amorphous InGaZnO₄ generated with a cooling rate of 270 K/ps, Ga atom (bonded to 4 O; 3.60 Å from the defect) at interstitial H (charge +1; as a hydroxyl; nearest metals Ga at 2.4 Å, In at 2.6 Å, In at 2.8 Å, Zn at 2.9 Å and Ga at 3.1 Å)
functional: r2SCAN
remark: such values missed their lab check; a learned potential made the glass
⁷¹Ga quadrupolar coupling constant C_Q: -14.0 MHz
η_Q: 0.78